DFT results

r2SCAN predicts that La3Mg2Pd4 (C2/m) has a resistivity times mean free path along worst axis of 27.2 ×10⁻¹⁶ Ω m². HSE06 gives Cs<sub>3</sub>Ca<sub>2</sub>F<sub>7</sub> (I4/mmm, No. 139) a calculated least direct gap of 8.47 eV and a calculated band gap with spin-orbit coupling of 8.34 eV.